Computed values

half-Heusler TiNiGe by PBEsol → modulus of rigidity (G) 91 GPa, Young's modulus 230 GPa